DFT results

At the PBEsol on HSE06 geometries level, Hg_Hf in monoclinic HfO2 (charge -3, spin 1/2, about C1 symmetry) (remark: this charge is never the stable one) shows a N↑ − N↓ summed over all Hf atoms of 0.14 electrons, a N↑ − N↓ summed over all Hg atoms of 0.39 electrons and a N↑ − N↓ summed over all O atoms of 0.47 electrons.
At the r2SCAN on HSE06 geometries level, the La_Hf–Ta_Hf center in ordered Hf0.5Zr0.5O2 (Pc, No. 7) (polar orthorhombic phase, Hf and Zr in alternate (001) planes, charge +1, spin 1/2, about C1 symmetry) (remark: a lower, rearranged state exists) shows a N↑ − N↓ summed over all Hf atoms of -0.02 electrons, a N↑ − N↓ summed over all La atoms of 0.03 electrons, a N↑ − N↓ summed over all O atoms of 0.99 electrons, a N↑ − N↓ summed over all Ta atoms of 0.00 electrons and a N↑ − N↓ summed over all Zr atoms of -0.01 electrons.
According to DD-PBE0 on HSE06 geometries, Hf on Zr's site next to Mg on Zr's site in monoclinic ZrO2 (P21/c) (charge -1, spin 1/2, about C1 symmetry) (remark: this charge is never the stable one) has a N↑ − N↓ summed over all Hf atoms of -0.01 electrons, a N↑ − N↓ summed over all Mg atoms of 0.00 electrons, a N↑ − N↓ summed over all O atoms of 1.03 electrons and a N↑ − N↓ summed over all Zr atoms of -0.02 electrons.